Computed values

crystal, space group, case, method, remark, result
alpha-quartz SiO2, No. 154, "sulfur substitutional on oxygen next to an oxygen vacancy (S_O–V_O), charge -1, spin 1/2, about C1 symmetry, nucleus: Si with 2 O at 1.66 to 1.69 Å, 1 S at 2.15 Å and 1 Si at 2.37 Å, with the most spin", HSE, "a lower, rearranged state exists; the isotropic part lacks core polarization", ²⁹Si isotropic hf coupling (Axx + Ayy + Azz)/3 -593 MHz; A_dip(²⁹Si) (A∥ = A_iso + 2A_dip) -25.9 MHz
θ-Al2O3, No. 12, "nitrogen substitutional on oxygen next to an aluminum vacancy (N_O–V_Al), charge -2, spin 1, on the Al site with 4 O at a mean 1.77 Å and the O site with 3 Al at a mean 1.83 Å, about Cs symmetry, nucleus: Al with 5 O at 1.84 to 2.09 Å and 1 N at 1.93 Å, 1.93 Å from the atom with the most spin, mean of 2 alike", HSE, -, ²⁷Al nuclear quadrupole coupling constant (NQCC) -4.17 MHz; nuclear quadrupole coupling asymmetry η 0.84; Voronoi atomic spin population ρ 0.008 electrons; s-orbital spin population in the atom's PAW sphere -0.002 electrons; d contribution to the site's PAW-sphere spin magnetisation 0.005 electrons